## grain boundary diffusion of Si along the Σ3(112)[1-10] symmetric tilt boundary of fcc Ir
RPBE results
remark: the same calculation in r2SCAN missed its lab check; may depend on the cell's width
activation energy in the easiest direction minus the bulk value: -0.88 eV
lowest grain-boundary diffusion activation energy relative to bulk, including the segregation energy: -1.36 eV